Relaxed structures from a DFT study of these cases:
- a regular Si-Si bond with added N near the interface of Si4O5N2 on Si(001)
- a regular Si-Si bond near the interface of Si4O5N2 on Si(001)

They can include metastable forms and reference structures, such as a clean host or a free molecule. Learned potentials proposed many of the starting structures, and made any amorphous part.

A periodic cell (H6N23O54Si154, charge -1), relaxed in r2SCAN:
237
Lattice="11.5491 0 0 0 11.5491 0 -0.5436 -0.5228 28.8671" pbc="T T T"
O 10.893 7.272 0.176
N 6.978 3.536 0.319
Si 8.995 3.757 0.269
O 3.286 11.337 0.287
O 0.37 11.372 0.287
Si 10.268 11.421 0.491
Si 2.408 3.567 0.627
Si 4.932 11.282 0.582
O 5.159 6.035 0.695
Si 4.572 7.539 0.682
Si 5.432 3.41 1.012
Si 9.435 7.412 1.002
Si 2.267 7.601 1.011
Si 1.83 11.376 1.092
Si 9.485 1.825 1.717
O 5.53 8.122 1.864
Si 9.528 9.564 1.935
Si 1.798 5.523 1.994
Si 5.481 1.455 2.148
Si 9.244 5.398 2.067
Si 1.853 1.858 2.193
Si 5.4 5.337 2.214
Si 5.514 9.72 2.28
Si 1.797 9.447 2.358
Si 7.578 1.704 3.254
Si 11.313 1.885 3.312
Si 11.309 5.52 3.296
Si 7.389 5.639 3.444
Si 7.605 9.675 3.383
Si 11.312 9.459 3.49
Si 3.681 1.744 3.621
Si 3.554 5.639 3.577
Si 3.66 9.614 3.728
Si 11.343 -0.072 4.728
Si 7.476 3.654 4.718
Si 11.316 7.467 4.739
Si 7.492 7.639 4.711
Si 7.577 -0.052 4.823
Si 11.347 3.709 4.795
Si 3.671 3.711 4.912
Si 3.652 7.583 4.907
Si 3.618 -0.067 5.055
Si 9.4 3.707 6.135
Si 9.403 7.55 6.123
Si 1.631 -0.095 6.232
Si 5.643 -0.111 6.215
Si 9.479 -0.093 6.178
Si 1.704 3.694 6.207
Si 5.625 3.686 6.204
Si 1.673 7.553 6.172
Si 5.622 7.579 6.181
Si 5.629 5.641 7.541
Si 9.406 5.637 7.519
Si 1.665 9.494 7.522
Si 9.446 9.494 7.501
Si 1.693 1.798 7.596
Si 5.607 1.781 7.585
Si 9.445 1.807 7.557
Si 1.718 5.64 7.556
Si 5.6 9.498 7.551
Si 3.656 1.766 8.905
Si 7.524 1.773 8.931
Si 3.675 5.645 8.899
Si 7.521 5.643 8.934
Si 11.336 5.644 8.915
Si 3.62 9.506 8.854
Si 7.531 9.505 8.898
Si 11.339 9.505 8.914
Si 11.347 1.794 8.956
Si 3.669 3.69 10.248
Si 3.643 7.608 10.242
Si 3.64 -0.157 10.271
Si -0.189 -0.142 10.317
Si 7.516 -0.146 10.312
Si -0.187 3.712 10.291
Si 7.512 3.696 10.267
Si -0.185 7.597 10.269
Si 7.524 7.595 10.269
Si 1.762 3.671 11.632
Si 5.585 3.697 11.62
Si 9.426 3.658 11.616
Si 9.453 7.617 11.626
Si 5.572 7.671 11.597
Si 1.754 -0.159 11.687
Si 5.552 -0.15 11.651
Si 9.443 -0.141 11.685
Si 1.737 7.571 11.653
Si 9.474 5.626 12.844
Si 5.53 5.707 12.841
Si 5.555 1.768 13.011
Si 1.752 5.598 12.963
Si 1.742 1.768 13.058
Si 9.436 1.774 13.058
Si 1.797 9.474 13.082
Si 5.608 9.533 13.105
Si 9.443 9.505 13.075
Si 7.507 5.784 14.042
Si -0.216 5.449 14.25
Si 3.692 5.683 14.312
Si -0.186 1.718 14.441
Si 7.473 1.734 14.383
Si 3.67 1.82 14.439
Si -0.159 9.432 14.405
Si 3.71 9.466 14.529
Si 7.551 9.631 14.515
Si 7.327 3.868 15.29
Si -0.123 7.373 15.533
Si 7.528 7.554 15.595
Si -0.184 -0.223 15.82
Si 3.735 -0.094 15.823
Si -0.261 3.621 15.836
Si 3.614 3.815 15.752
Si 3.736 7.48 15.882
Si 7.625 -0.008 16.061
Si 9.071 3.864 16.748
Si 5.626 4.447 16.811
Si 9.49 7.087 16.778
Si 1.685 6.887 16.94
Si 1.75 0.168 17.042
Si 5.786 6.8 16.959
H 1.734 1.666 17.066
Si 1.706 4.373 17.075
Si 5.586 -0.041 17.314
N 9.298 5.43 17.417
Si 9.686 -0.026 17.496
O 8.31 2.763 17.779
O 1.372 7.851 18.244
O 5.372 10.107 18.21
N 5.663 1.341 18.439
O 6.049 3.95 18.357
N 9.785 7.634 18.416
O 6.302 6.965 18.515
O 9.488 10.236 18.47
O 10.24 1.129 18.561
Si 6.913 2.596 18.616
O 1.988 3.696 18.554
Si 9.721 6.006 18.951
Si 1.854 -0.065 19.382
Si 9.398 8.933 19.426
O 11.155 5.444 19.463
N 3.573 -0.11 19.62
O 3.427 8.661 19.567
Si 4.441 9.933 19.556
Si 1.818 8.368 19.705
Si 4.555 1.313 19.804
Si 7.158 7.051 19.895
N 1.055 1.476 19.97
Si 1.936 3.026 20.037
N 7.809 8.66 20.014
Si 10.876 1.317 20.065
O 7.429 2.311 20.114
N 8.511 5.915 20.131
N 1.201 9.982 20.088
N 3.496 2.512 20.579
O 1.378 7.089 20.689
O 7.575 -0.306 20.812
Si 0.464 5.689 20.829
O 10.381 9.01 20.768
O 5.427 9.702 20.815
O 10.604 -0.024 20.913
H 6.161 6.819 20.939
O 10.183 2.488 20.956
O 1.343 4.282 20.976
Si 7.032 9.739 21.076
Si 7.072 1.182 21.248
Si -0.103 10.181 21.205
N 5.39 1.159 21.353
Si 9.039 5.638 21.744
N 10.778 5.845 22.044
H 2.935 0.49 22.086
Si 3.895 1.596 22.085
O 8.636 4.15 22.232
Si 9.277 2.672 22.32
O 8.02 1.645 22.473
O 8.119 6.703 22.54
O 7.34 9.267 22.604
O 0.502 10.367 22.703
O 5.646 7.447 23.341
Si 7.242 7.809 23.316
O 10.167 2.482 23.648
O 3.942 2.038 23.651
Si 11.001 6.109 23.746
H 1.212 4.581 23.799
O 10.857 7.694 24.1
Si 0.964 10.891 24.201
H 7.124 4.369 24.281
N 0.88 5.367 24.344
O 3.214 8.094 24.31
O 2.458 -0.039 24.359
O 9.661 5.503 24.445
O 0.012 0.552 24.676
Si 4.695 7.512 24.654
Si 3.575 1.01 24.91
N 7.853 7.732 24.909
Si 10.447 1.669 25.028
N 7.105 5.003 25.065
N 0.874 9.473 25.15
O 4.866 0.124 25.31
O 4.584 6.02 25.313
Si 8.408 6.071 25.304
Si 10.913 8.719 25.37
O 9.788 9.873 25.432
Si 2.188 8.466 25.538
O 9.149 0.874 25.57
N 5.37 8.581 25.813
Si 1.381 5.474 26.009
Si 7.054 8.789 26.019
N 7.257 10.494 25.967
O 10.93 2.716 26.144
Si 5.746 5.157 26.082
O 3.12 1.915 26.168
O 1.808 7.028 26.183
Si 8.873 10.972 26.226
O 2.565 4.446 26.441
Si 5.887 -0.165 26.557
N 5.206 3.64 26.65
O 10.899 7.88 26.744
O 2.953 9.316 26.667
N 8.884 6.137 26.931
Si 3.545 3.26 27.024
O 6.397 1.236 27.105
N 0.027 5.209 27.056
Si 4.452 9.05 27.177
O 6.301 6.013 27.36
Si 10.473 6.469 27.445
Si 6.485 2.795 27.522
O 8.054 3.231 27.453
Si -0.369 3.572 27.506
O 7.449 8.359 27.537
N 5.085 10.507 27.845
O 9.193 10.97 27.816
Si 7.626 6.773 27.929
O 0.95 2.873 28.153
O 4.404 7.837 28.221
H 1.211 7.325 28.52
O 10.092 3.549 28.677
N 3.469 2.987 28.758

A periodic cell (H6N23O54Si154, charge -1), relaxed in r2SCAN:
237
Lattice="11.5491 0 0 0 11.5491 0 -0.5436 -0.5228 28.8671" pbc="T T T"
O 3.144 11.336 0.096
O 10.894 7.274 0.164
O 0.329 11.413 0.331
Si 4.789 11.422 0.394
Si 10.238 11.43 0.539
Si 9.255 3.834 0.564
Si 5.119 3.082 0.678
Si 2.183 3.583 0.674
Si 4.685 7.603 0.714
O 5.285 6.076 0.764
Si 9.447 7.456 1.005
Si 2.359 7.585 1.047
N 5.155 1.407 1.076
Si 1.815 11.372 1.074
O 5.62 8.421 1.738
Si 9.564 1.811 1.863
Si 1.796 5.538 2.048
Si 9.535 9.578 1.993
Si 5.439 5.066 2.085
Si 9.349 5.514 2.223
Si 1.932 1.827 2.264
Si 5.525 10.057 2.288
Si 1.835 9.447 2.359
Si 5.599 1.002 2.738
Si 7.688 1.768 3.44
Si 11.412 1.869 3.416
Si 7.374 5.551 3.45
Si 11.386 5.566 3.43
Si 7.594 9.662 3.401
Si 3.634 5.541 3.547
Si 11.355 9.464 3.502
Si 3.705 9.627 3.715
Si 3.695 1.804 3.816
Si 7.493 7.608 4.69
Si 7.549 3.675 4.849
Si 11.353 7.511 4.813
Si 3.706 7.556 4.842
Si 11.375 11.449 4.797
Si 11.387 3.714 4.878
Si 7.653 11.456 4.894
Si 3.664 3.752 5.047
Si 3.605 11.448 5.121
Si 9.401 7.528 6.141
Si 9.458 3.721 6.239
Si 1.743 7.544 6.18
Si 5.639 7.567 6.18
Si 5.668 11.43 6.232
Si 1.711 3.722 6.318
Si 5.654 3.694 6.277
Si 1.643 11.426 6.312
Si 9.522 11.425 6.26
Si 9.464 9.457 7.546
Si 5.627 1.763 7.618
Si 9.477 1.791 7.614
Si 1.729 5.671 7.624
Si 5.651 5.657 7.583
Si 9.446 5.656 7.588
Si 1.695 9.462 7.567
Si 5.62 9.487 7.561
Si 1.709 1.788 7.651
Si 3.678 1.759 8.94
Si 3.697 5.652 8.941
Si 3.649 9.497 8.883
Si 7.54 9.491 8.924
Si 11.36 9.466 8.95
Si 7.54 1.764 8.964
Si 11.368 1.787 9.011
Si 7.54 5.649 8.972
Si 11.358 5.667 8.987
Si -0.175 -0.165 10.341
Si 3.655 -0.165 10.296
Si 7.525 -0.158 10.335
Si -0.174 3.712 10.329
Si 3.682 3.687 10.275
Si 7.521 3.692 10.289
Si -0.172 7.598 10.34
Si 3.66 7.609 10.28
Si 7.534 7.595 10.307
Si 5.596 3.694 11.642
Si 9.43 3.655 11.637
Si 5.583 7.67 11.63
Si 1.766 -0.169 11.707
Si 5.562 -0.156 11.673
Si 9.451 -0.152 11.703
Si 1.774 3.667 11.659
Si 1.757 7.569 11.694
Si 9.454 7.618 11.668
Si 9.47 5.62 12.866
Si 5.533 5.702 12.862
Si 5.558 1.764 13.026
Si 1.758 5.592 12.988
Si 1.744 1.76 13.075
Si 9.437 1.768 13.069
Si 1.806 9.473 13.107
Si 5.611 9.533 13.128
Si 9.441 9.505 13.104
Si 7.506 5.778 14.062
Si -0.22 5.443 14.261
Si 3.694 5.676 14.329
Si 7.472 1.729 14.393
Si 3.671 1.817 14.45
Si -0.155 9.429 14.417
Si -0.19 1.714 14.45
Si 3.712 9.467 14.548
Si 7.547 9.633 14.535
Si 7.313 3.86 15.3
Si -0.133 7.37 15.536
Si 7.515 7.556 15.604
Si -0.194 -0.229 15.824
Si 3.73 -0.094 15.832
Si -0.274 3.616 15.843
Si 3.605 3.809 15.763
Si 3.725 7.479 15.888
Si 7.613 -0.008 16.07
Si 9.057 3.86 16.753
Si 5.612 4.446 16.818
Si 9.476 7.088 16.776
Si 1.673 6.881 16.934
Si 1.739 0.183 17.034
Si 5.765 6.799 16.956
H 1.726 1.681 17.055
Si 1.688 4.376 17.067
Si 5.574 -0.039 17.322
N 9.277 5.432 17.409
Si 9.668 -0.036 17.487
O 8.297 2.768 17.796
O 1.354 7.844 18.236
O 5.357 10.112 18.222
N 5.644 1.347 18.439
O 6.033 3.958 18.368
N 9.761 7.634 18.418
O 10.224 1.122 18.545
O 6.26 6.976 18.516
O 9.46 10.236 18.47
Si 6.895 2.603 18.621
O 1.959 3.713 18.554
Si 9.689 6.005 18.944
Si 1.831 -0.055 19.365
Si 9.37 8.933 19.424
O 11.122 5.439 19.453
N 3.548 -0.105 19.618
O 3.401 8.665 19.568
Si 4.415 9.937 19.559
Si 1.791 8.372 19.692
Si 4.528 1.321 19.794
Si 7.122 7.054 19.889
Si 10.851 1.32 20.048
N 1.028 1.484 19.961
Si 1.902 3.037 20.029
N 7.782 8.659 20.015
O 7.397 2.316 20.123
N 8.466 5.91 20.112
N 1.169 9.988 20.053
N 3.467 2.527 20.559
O 1.34 7.098 20.683
O 7.537 -0.304 20.808
Si 0.426 5.698 20.818
O 10.355 9.017 20.764
O 5.395 9.7 20.822
O 10.582 -0.015 20.91
O 10.136 2.494 20.915
H 6.13 6.824 20.938
O 1.304 4.289 20.976
Si 7 9.739 21.073
Si 7.03 1.181 21.246
Si -0.121 10.187 21.179
N 5.349 1.166 21.351
Si 8.992 5.634 21.72
N 10.722 5.867 22.015
H 2.888 0.518 22.07
Si 3.851 1.622 22.063
O 8.6 4.147 22.22
Si 9.235 2.666 22.28
O 7.982 1.641 22.469
O 8.085 6.696 22.533
O 7.309 9.27 22.603
O 0.524 10.364 22.66
O 5.631 7.412 23.322
Si 7.217 7.808 23.305
O 3.875 2.089 23.62
O 10.151 2.452 23.584
H 1.122 4.623 23.743
Si 10.925 6.155 23.707
O 10.774 7.735 24.076
Si 0.988 10.88 24.155
O 2.492 -0.068 24.342
H 7.065 4.381 24.314
N 0.816 5.429 24.274
O 3.201 8.061 24.273
O 9.613 5.521 24.438
O 0.03 0.543 24.61
Si 4.686 7.497 24.636
Si 3.563 1.042 24.874
N 7.826 7.74 24.9
Si 10.474 1.66 24.957
N 7.093 4.953 25.146
N 0.859 9.468 25.099
O 4.933 0.285 25.274
O 4.577 6.016 25.325
Si 8.366 6.082 25.313
Si 10.889 8.746 25.353
Si 2.172 8.463 25.487
O 9.783 9.912 25.464
O 9.2 0.916 25.621
N 5.362 8.597 25.764
Si 1.301 5.517 25.929
O 11.02 2.763 25.99
Si 7.036 8.822 26.005
N 7.259 10.54 25.972
O 3.04 1.915 26.13
Si 5.71 5.151 26.133
O 1.765 7.043 26.148
O 2.431 4.429 26.309
Si 8.874 11.009 26.263
Si 5.902 -0.085 26.544
O 2.936 9.319 26.597
N 5.07 3.682 26.732
O 10.878 7.902 26.726
N 8.852 6.164 26.934
Si 3.38 3.292 26.966
N -0.021 5.236 27.003
Si 4.429 9.053 27.123
O 6.47 1.302 27.175
Si -0.431 3.601 27.367
O 6.277 6.026 27.389
Si 10.443 6.5 27.43
O 7.417 8.381 27.526
N 5.014 10.553 27.725
Si 6.049 2.734 27.852
Si 7.601 6.799 27.941
O 9.157 11.011 27.863
O 4.348 7.817 28.148
O 0.64 2.82 28.276
O 9.806 3.592 28.272
O 7.371 3.418 28.487
H 1.286 7.248 28.548
N 3.14 3.054 28.671

A periodic cell (H6N23O54Si154, charge -1), relaxed in r2SCAN:
237
Lattice="11.5491 0 0 0 11.5491 0 -0.5436 -0.5228 28.8671" pbc="T T T"
O 10.939 7.275 0.171
O 0.447 11.318 0.23
O 3.36 11.351 0.33
N 5.607 2.452 0.473
Si 9.235 3.828 0.546
Si 10.359 11.418 0.472
O 5.24 5.994 0.638
Si 4.999 11.171 0.614
Si 1.93 3.629 0.706
Si 4.604 7.483 0.672
Si 9.503 7.46 1.026
Si 2.299 7.577 1.034
Si 1.877 11.363 1.097
Si 4.432 3.471 1.212
Si 9.675 1.808 1.786
O 5.585 8.048 1.848
Si 5.832 1.404 1.863
Si 9.596 9.6 1.96
Si 1.734 5.572 2.103
Si 1.826 1.833 2.212
Si 5.471 5.296 2.157
Si 9.389 5.512 2.217
Si 5.553 9.629 2.298
Si 1.871 9.445 2.375
Si 7.72 1.732 3.241
Si 3.873 1.98 3.253
Si 11.399 1.845 3.435
Si 7.649 9.66 3.381
Si 7.426 5.622 3.454
Si 11.37 5.602 3.479
Si 11.385 9.481 3.513
Si 3.629 5.702 3.551
Si 3.723 9.652 3.759
Si 7.558 3.652 4.737
Si 7.537 7.635 4.728
Si 7.639 -0.052 4.807
Si 3.74 3.745 4.831
Si 11.358 7.543 4.844
Si 11.406 11.459 4.804
Si 3.758 0.113 4.882
Si 11.407 3.712 4.862
Si 3.696 7.617 4.916
Si 5.691 -0.087 6.176
Si 9.518 -0.098 6.202
Si 1.792 -0.047 6.162
Si 1.804 3.703 6.195
Si 5.665 3.685 6.173
Si 9.455 3.719 6.176
Si 1.743 7.587 6.213
Si 5.664 7.59 6.188
Si 9.424 7.578 6.173
Si 5.673 5.638 7.526
Si 9.454 5.653 7.545
Si 5.652 9.528 7.531
Si 9.469 9.512 7.54
Si 1.755 9.557 7.501
Si 1.764 1.807 7.578
Si 5.656 1.788 7.567
Si 9.484 1.809 7.572
Si 1.781 5.647 7.556
Si -0.143 1.797 8.939
Si 3.71 1.774 8.899
Si 7.557 1.779 8.933
Si 7.554 5.646 8.936
Si -0.156 5.652 8.916
Si 3.728 5.65 8.901
Si -0.143 9.535 8.893
Si 3.683 9.525 8.854
Si 7.555 9.517 8.916
Si 3.708 3.693 10.248
Si 3.688 7.618 10.236
Si -0.148 -0.13 10.314
Si 3.684 -0.144 10.272
Si 7.541 -0.135 10.321
Si -0.146 3.712 10.282
Si 7.542 3.699 10.268
Si -0.134 7.618 10.252
Si 7.551 7.598 10.272
Si 1.795 3.67 11.629
Si 5.617 3.699 11.624
Si 9.46 3.657 11.606
Si 1.776 7.575 11.643
Si 9.492 7.621 11.608
Si 5.603 7.671 11.603
Si 1.79 -0.152 11.683
Si 5.581 -0.143 11.66
Si 9.476 -0.135 11.678
Si 9.502 5.628 12.83
Si 5.553 5.707 12.845
Si 5.575 1.772 13.016
Si 1.773 5.6 12.955
Si 1.763 1.769 13.059
Si 9.457 1.776 13.054
Si 1.823 9.475 13.071
Si 5.629 9.535 13.104
Si 9.465 9.506 13.063
Si 7.536 5.78 14.036
Si -0.199 5.443 14.245
Si 3.707 5.678 14.309
Si -0.172 1.713 14.441
Si 7.491 1.731 14.38
Si 3.687 1.821 14.44
Si -0.137 9.422 14.389
Si 3.726 9.466 14.524
Si 7.569 9.63 14.508
Si 7.336 3.863 15.286
Si -0.12 7.367 15.525
Si 7.536 7.553 15.586
Si -0.184 -0.241 15.808
Si 3.738 -0.096 15.818
Si -0.256 3.615 15.837
Si 3.619 3.813 15.752
Si 3.737 7.479 15.873
Si 7.618 -0.013 16.058
Si 9.069 3.853 16.752
Si 5.631 4.444 16.805
Si 9.489 7.086 16.774
Si 5.782 6.798 16.938
Si 1.686 6.874 16.926
Si 1.747 0.171 17.026
H 1.73 1.669 17.051
Si 1.709 4.368 17.073
Si 5.573 -0.044 17.321
N 9.287 5.428 17.404
Si 9.672 -0.056 17.474
O 8.304 2.761 17.797
O 1.353 7.829 18.232
O 5.351 10.105 18.219
O 6.043 3.945 18.356
N 9.759 7.627 18.423
O 10.24 1.097 18.531
N 5.638 1.336 18.451
O 6.274 6.977 18.501
O 9.444 10.226 18.471
Si 6.899 2.587 18.62
O 1.989 3.704 18.562
Si 9.687 5.996 18.943
Si 1.835 -0.066 19.361
Si 9.366 8.926 19.432
O 11.117 5.428 19.457
N 3.548 -0.116 19.632
O 3.395 8.654 19.56
Si 4.41 9.925 19.556
Si 1.786 8.36 19.688
Si 4.528 1.309 19.819
Si 7.119 7.038 19.884
Si 10.861 1.307 20.034
N 1.037 1.476 19.953
Si 1.914 3.028 20.041
N 7.783 8.638 20.035
N 1.167 9.978 20.049
O 7.399 2.276 20.121
N 8.46 5.891 20.108
N 3.47 2.511 20.6
O 1.329 7.09 20.684
Si 0.418 5.686 20.823
O 10.354 9.018 20.771
O 5.384 9.676 20.82
O 7.535 -0.346 20.853
O 10.598 -0.015 20.921
O 10.132 2.487 20.879
H 6.117 6.802 20.924
O 1.302 4.281 20.98
Si 6.984 9.699 21.099
Si -0.112 10.18 21.185
Si 7.034 1.15 21.256
N 5.353 1.144 21.373
Si 8.98 5.606 21.715
N 10.707 5.846 22.019
H 2.885 0.504 22.11
Si 3.863 1.595 22.11
O 8.6 4.116 22.212
Si 9.246 2.641 22.254
O 7.995 1.618 22.467
O 8.061 6.648 22.541
O 7.241 9.198 22.63
O 0.546 10.343 22.667
Si 7.182 7.735 23.335
O 5.612 7.286 23.4
O 10.19 2.407 23.533
O 3.92 2.026 23.685
H 1.15 4.657 23.731
Si 10.895 6.127 23.714
O 10.749 7.708 24.076
Si 1.013 10.845 24.169
N 0.795 5.429 24.281
O 2.511 -0.1 24.395
O 3.225 7.963 24.366
H 7.045 4.262 24.47
O 9.587 5.484 24.453
O 0.05 0.506 24.62
Si 4.703 7.389 24.741
Si 10.483 1.627 24.918
N 7.803 7.676 24.927
Si 3.568 1.011 24.962
N 0.885 9.422 25.104
N 7.1 4.845 25.294
Si 10.9 8.719 25.341
O 4.911 0.234 25.42
Si 8.349 6.023 25.361
O 9.791 9.884 25.416
O 4.621 5.931 25.485
Si 2.187 8.421 25.55
O 9.197 0.883 25.563
N 5.368 8.552 25.819
O 11.006 2.751 25.94
Si 1.29 5.484 25.933
Si 7.046 8.78 26.034
N 7.273 10.498 25.993
O 3.027 1.891 26.21
O 2.436 4.39 26.217
O 1.762 7.006 26.216
Si 8.895 10.982 26.226
Si 5.734 5.043 26.32
Si 5.944 -0.131 26.639
O 10.89 7.9 26.728
O 2.948 9.303 26.659
Si 3.312 3.293 27.042
N 5.039 3.6 26.997
N -0.043 5.204 27
N 8.87 6.171 26.962
O 6.557 1.252 27.233
Si 4.451 9.04 27.172
Si 10.978 3.59 27.318
Si 10.462 6.5 27.436
O 6.32 5.984 27.511
O 7.434 8.364 27.56
O 9.236 10.993 27.814
N 5.116 10.473 27.855
Si 7.641 6.793 27.992
Si 5.984 2.545 28.054
O 9.556 3.603 28.061
O 4.376 7.83 28.223
O 0.35 2.786 28.356
H 1.238 7.309 28.544
N 2.866 3.3 28.696
O 7.202 3.356 28.736

A periodic cell (H6N23O54Si154, net moment 1 μB), relaxed in r2SCAN:
237
Lattice="11.5491 0 0 0 11.5491 0 -0.5436 -0.5228 28.8671" pbc="T T T"
O 10.943 7.266 0.169
O 0.454 11.345 0.247
O 3.371 11.356 0.337
N 5.649 2.479 0.486
Si 9.244 3.833 0.532
Si 10.36 11.423 0.467
Si 5.009 11.169 0.606
Si 1.917 3.646 0.692
O 5.198 5.968 0.657
Si 4.594 7.48 0.66
Si 9.505 7.464 1.015
Si 2.288 7.594 1.015
Si 1.889 11.377 1.098
Si 4.467 3.497 1.162
Si 9.682 1.811 1.782
O 5.58 8.027 1.843
Si 5.819 1.422 1.879
Si 9.601 9.601 1.952
Si 1.712 5.594 2.088
Si 1.856 1.857 2.211
Si 5.419 5.328 2.202
Si 9.383 5.517 2.205
Si 5.564 9.614 2.289
Si 1.863 9.453 2.366
Si 7.729 1.731 3.252
Si 3.882 1.924 3.346
Si 11.413 1.866 3.431
Si 7.656 9.652 3.376
Si 7.423 5.603 3.451
Si 11.357 5.607 3.481
Si 11.382 9.486 3.51
Si 3.581 5.699 3.576
Si 3.724 9.63 3.736
Si 7.554 3.647 4.745
Si 7.526 7.625 4.717
Si 7.641 -0.059 4.803
Si 11.407 -0.08 4.791
Si 11.353 7.55 4.841
Si 3.752 0.066 4.896
Si 3.737 3.743 4.86
Si 11.406 3.721 4.867
Si 3.683 7.617 4.932
Si 5.697 -0.079 6.179
Si 9.52 -0.092 6.196
Si 1.777 -0.039 6.169
Si 1.794 3.708 6.211
Si 5.669 3.693 6.191
Si 9.454 3.716 6.181
Si 1.729 7.592 6.222
Si 5.659 7.589 6.188
Si 9.417 7.571 6.165
Si 5.673 5.646 7.538
Si 9.448 5.652 7.547
Si 5.642 9.529 7.531
Si 9.465 9.512 7.53
Si 1.751 9.561 7.509
Si 1.76 1.811 7.59
Si 5.653 1.792 7.575
Si 9.481 1.807 7.576
Si 1.777 5.654 7.566
Si -0.149 1.797 8.947
Si 3.708 1.775 8.909
Si 7.556 1.782 8.938
Si -0.162 5.652 8.921
Si 3.725 5.653 8.908
Si 7.554 5.65 8.944
Si -0.152 9.538 8.892
Si 3.678 9.527 8.859
Si 7.551 9.525 8.911
Si 3.685 7.62 10.241
Si -0.154 -0.13 10.317
Si 3.68 -0.143 10.278
Si 7.537 -0.133 10.323
Si -0.151 3.713 10.287
Si 3.706 3.696 10.254
Si 7.539 3.702 10.273
Si -0.137 7.62 10.252
Si 7.547 7.606 10.271
Si 1.791 3.672 11.632
Si 5.615 3.701 11.628
Si 9.457 3.659 11.61
Si 1.772 7.577 11.646
Si 9.488 7.629 11.608
Si 5.601 7.676 11.606
Si 1.785 -0.153 11.686
Si 5.578 -0.141 11.664
Si 9.472 -0.133 11.682
Si 9.498 5.633 12.829
Si 5.551 5.71 12.847
Si 5.573 1.774 13.018
Si 1.77 5.601 12.957
Si 1.76 1.769 13.061
Si 9.454 1.778 13.057
Si 1.82 9.475 13.075
Si 5.627 9.537 13.108
Si 9.462 9.509 13.067
Si 7.533 5.783 14.037
Si -0.203 5.444 14.244
Si 3.705 5.681 14.309
Si -0.174 1.713 14.443
Si 7.489 1.732 14.382
Si 3.684 1.822 14.441
Si -0.139 9.424 14.392
Si 3.724 9.467 14.527
Si 7.566 9.632 14.511
Si 7.334 3.865 15.285
Si -0.122 7.368 15.525
Si 7.534 7.555 15.587
Si -0.185 -0.24 15.809
Si 3.737 -0.095 15.818
Si -0.259 3.616 15.837
Si 3.618 3.814 15.751
Si 3.735 7.479 15.874
Si 7.617 -0.011 16.06
Si 9.067 3.852 16.751
Si 5.63 4.444 16.806
Si 9.487 7.086 16.774
Si 5.78 6.798 16.94
Si 1.684 6.875 16.927
Si 1.746 0.172 17.026
H 1.728 1.671 17.045
Si 1.708 4.368 17.073
Si 5.572 -0.044 17.322
N 9.286 5.427 17.401
Si 9.671 -0.057 17.476
O 8.303 2.759 17.793
O 1.351 7.83 18.23
O 5.351 10.104 18.216
N 5.639 1.336 18.448
O 6.045 3.945 18.354
N 9.758 7.626 18.421
O 10.241 1.096 18.53
O 6.272 6.976 18.501
O 9.441 10.224 18.469
Si 6.899 2.586 18.62
O 1.988 3.703 18.559
Si 9.688 5.995 18.941
Si 1.836 -0.066 19.361
Si 9.365 8.924 19.431
O 11.118 5.426 19.453
N 3.549 -0.116 19.63
O 3.395 8.653 19.556
Si 4.411 9.924 19.554
Si 1.787 8.36 19.687
Si 4.529 1.308 19.816
Si 7.119 7.036 19.883
Si 10.862 1.306 20.033
N 1.039 1.475 19.951
Si 1.914 3.027 20.039
N 7.783 8.636 20.035
N 1.169 9.977 20.047
O 7.401 2.275 20.12
N 8.46 5.889 20.106
N 3.471 2.511 20.597
O 1.329 7.089 20.681
Si 0.421 5.685 20.817
O 10.353 9.016 20.769
O 5.384 9.674 20.819
O 7.536 -0.348 20.852
O 10.601 -0.015 20.922
O 10.132 2.487 20.875
H 6.12 6.799 20.926
O 1.304 4.281 20.978
Si 6.984 9.698 21.096
Si -0.112 10.178 21.181
Si 7.035 1.149 21.255
N 5.354 1.143 21.372
Si 8.982 5.602 21.711
N 10.709 5.842 22.017
H 2.883 0.508 22.11
Si 3.864 1.596 22.104
Si 9.246 2.638 22.249
O 8.603 4.114 22.215
O 7.996 1.616 22.467
O 8.068 6.641 22.547
O 7.24 9.195 22.629
O 0.546 10.334 22.666
Si 7.186 7.732 23.328
O 5.617 7.278 23.401
O 10.194 2.403 23.528
O 3.922 2.023 23.684
H 1.174 4.672 23.717
Si 10.9 6.122 23.708
O 10.752 7.702 24.076
Si 1.017 10.838 24.161
N 0.801 5.426 24.279
O 2.518 -0.111 24.394
O 3.227 7.963 24.369
H 7.037 4.271 24.466
O 9.597 5.478 24.46
O 0.057 0.5 24.619
Si 4.706 7.389 24.737
Si 10.491 1.622 24.907
N 7.808 7.673 24.924
Si 3.572 1.003 24.95
N 0.889 9.418 25.107
N 7.102 4.844 25.297
Si 10.905 8.715 25.337
O 4.917 0.232 25.418
Si 8.354 6.022 25.354
O 9.796 9.88 25.415
O 4.622 5.934 25.493
O 9.206 0.884 25.564
Si 2.189 8.419 25.551
N 5.374 8.553 25.814
O 11.022 2.744 25.933
Si 1.294 5.484 25.927
Si 7.053 8.778 26.026
N 7.282 10.497 25.992
O 3.034 1.88 26.208
O 2.437 4.387 26.231
O 1.769 7.002 26.221
Si 8.904 10.981 26.219
Si 5.737 5.049 26.319
Si 5.953 -0.135 26.629
O 10.892 7.898 26.728
O 2.952 9.296 26.667
Si 3.317 3.281 27.027
N 5.04 3.599 26.999
N -0.04 5.202 26.997
N 8.868 6.167 26.961
O 6.565 1.247 27.231
Si 4.459 9.038 27.165
Si 10.979 3.589 27.3
Si 10.461 6.498 27.43
O 6.316 5.973 27.528
O 7.431 8.361 27.557
O 9.245 10.993 27.811
N 5.123 10.474 27.854
Si 6.006 2.55 28.034
O 9.558 3.597 28.045
Si 7.64 6.792 27.986
O 4.393 7.827 28.223
O 0.339 2.785 28.358
H 1.232 7.321 28.524
N 2.864 3.272 28.694
O 7.211 3.367 28.729
